Computed values

Calculations on LaSn [Cmcm, #63] with r²SCAN yield an interband ε$_{2}$ at 3 eV of 14 and an interband ε$_{2}$ at 5 eV of 10.
Calculations on CrRuIr2 [P4/mmm] with r²SCAN yield an interband ε$_{2}$ at 3 eV of 32 and an interband ε$_{2}$ at 5 eV of 6.7.
Calculations on Ba2Ni3Ga5 [Ibam] with r²SCAN yield an interband ε$_{2}$ at 3 eV of 11 and an interband ε$_{2}$ at 5 eV of 6.8.
With r²SCAN, we obtain for Ag3Zn2 [C2/c] an interband ε$_{2}$ at 3 eV of 6.2 and an interband ε$_{2}$ at 5 eV of 3.5.
With r²SCAN, we obtain for AlCuLaNi [R3m, #160] an interband ε$_{2}$ at 3 eV of 9.8 and an interband ε$_{2}$ at 5 eV of 6.8.
Calculations on As$_{2}$HfSc [I4$_{1}$/amd, #141] with r²SCAN yield an interband ε$_{2}$ at 3 eV of 11 and an interband ε$_{2}$ at 5 eV of 11.
With r²SCAN, we obtain for CaIrCuSi2 [I-4m2] an interband ε$_{2}$ at 0.5 eV of 48, an interband ε$_{2}$ at 0.75 eV of 56, an interband ε$_{2}$ at 1 eV of 39, an interband ε$_{2}$ at 1.25 eV of 24, an interband ε$_{2}$ at 1.5 eV of 16 and an interband ε$_{2}$ at 2 eV of 7.0.
With r²SCAN, we obtain for SrNiAs [I41md] an interband ε$_{2}$ at 3 eV of 4.1 and an interband ε$_{2}$ at 5 eV of 6.0.
Calculations on IrV [Cmcm, #63] with r²SCAN yield an interband ε$_{2}$ at 0.5 eV of 30, an interband ε$_{2}$ at 0.75 eV of 45, an interband ε$_{2}$ at 1 eV of 43, an interband ε$_{2}$ at 1.25 eV of 46, an interband ε$_{2}$ at 1.5 eV of 51 and an interband ε$_{2}$ at 2 eV of 45.
Calculations on Ag$_{4}$BiSn$_{3}$Sr$_{2}$ [P$\bar{4}$m2, #115] with r²SCAN yield an interband ε$_{2}$ at 0.5 eV of 97, an interband ε$_{2}$ at 0.75 eV of 46, an interband ε$_{2}$ at 1 eV of 25, an interband ε$_{2}$ at 1.25 eV of 14, an interband ε$_{2}$ at 1.5 eV of 9.1 and an interband ε$_{2}$ at 2 eV of 6.6.
Calculations on Ag$_{3}$In [Pmm2, #25] with r²SCAN yield an interband ε$_{2}$ at 3 eV of 6.3 and an interband ε$_{2}$ at 5 eV of 3.4.
Calculations on Al$_{7}$Cu$_{2}$La$_{3}$ [R$\bar{3}$m, #166] with r²SCAN yield an interband ε$_{2}$ at 0.5 eV of 46, an interband ε$_{2}$ at 0.75 eV of 38, an interband ε$_{2}$ at 1 eV of 41, an interband ε$_{2}$ at 1.25 eV of 38, an interband ε$_{2}$ at 1.5 eV of 38 and an interband ε$_{2}$ at 2 eV of 31.
With r²SCAN, we obtain for As$_{2}$Rh$_{5}$Y [Immm, #71] an interband ε$_{2}$ at 3 eV of 13 and an interband ε$_{2}$ at 5 eV of 7.8.
Calculations on ZnKRb2F6 [I4/m, #87] with r²SCAN yield an interband ε$_{2}$ at 0.5 eV of 0.00, an interband ε$_{2}$ at 0.75 eV of 0.00, an interband ε$_{2}$ at 1 eV of 0.19, an interband ε$_{2}$ at 1.25 eV of 1.6, an interband ε$_{2}$ at 1.5 eV of 1.2 and an interband ε$_{2}$ at 2 eV of 0.05.
With r²SCAN, we obtain for Ca$_{2}$Ga$_{8}$Y [Immm, #71] an interband ε$_{2}$ at 0.5 eV of 27, an interband ε$_{2}$ at 0.75 eV of 23, an interband ε$_{2}$ at 1 eV of 22, an interband ε$_{2}$ at 1.25 eV of 26, an interband ε$_{2}$ at 1.5 eV of 19 and an interband ε$_{2}$ at 2 eV of 24.
With r²SCAN, we obtain for AlPt$_{5}$Sb [P4/mmm, #123] an interband ε$_{2}$ at 0.5 eV of 38, an interband ε$_{2}$ at 0.75 eV of 41, an interband ε$_{2}$ at 1 eV of 40, an interband ε$_{2}$ at 1.25 eV of 45, an interband ε$_{2}$ at 1.5 eV of 65 and an interband ε$_{2}$ at 2 eV of 36.
Calculations on LiS$_{4}$Y$_{3}$ [Pm$\bar{3}$m, #221] with r²SCAN yield an interband ε$_{2}$ at 3 eV of 0.29 and an interband ε$_{2}$ at 5 eV of 5.6.
With r²SCAN, we obtain for Cu3InS4 [Pmn21] an interband ε$_{2}$ at 0.5 eV of 26, an interband ε$_{2}$ at 0.75 eV of 22, an interband ε$_{2}$ at 1 eV of 11, an interband ε$_{2}$ at 1.25 eV of 3.8, an interband ε$_{2}$ at 1.5 eV of 1.5 and an interband ε$_{2}$ at 2 eV of 0.64.
With r²SCAN, we obtain for Y5AuAl4 [P4/mmm] an interband ε$_{2}$ at 3 eV of 14 and an interband ε$_{2}$ at 5 eV of 4.6.
Calculations on AlYZn$_{11}$ [C2/m, #12] with r²SCAN yield an interband ε$_{2}$ at 3 eV of 18 and an interband ε$_{2}$ at 5 eV of 4.4.
With r²SCAN, we obtain for IrNbNi [P6$_{3}$/mmc, #194] an interband ε$_{2}$ at 0.5 eV of 60, an interband ε$_{2}$ at 0.75 eV of 49, an interband ε$_{2}$ at 1 eV of 40, an interband ε$_{2}$ at 1.25 eV of 39, an interband ε$_{2}$ at 1.5 eV of 28 and an interband ε$_{2}$ at 2 eV of 19.
With r²SCAN, we obtain for Ti3Fe2Sn3 [P-62m] an interband ε$_{2}$ at 3 eV of 18 and an interband ε$_{2}$ at 5 eV of 10.
Calculations on Co$_{2}$Hf$_{3}$Ir [Cmmm, #65] with r²SCAN yield an interband ε$_{2}$ at 3 eV of 17 and an interband ε$_{2}$ at 5 eV of 12.
Calculations on NNi$_{4}$Pd [C2/c, #15] with r²SCAN yield an interband ε$_{2}$ at 3 eV of 12 and an interband ε$_{2}$ at 5 eV of 5.9.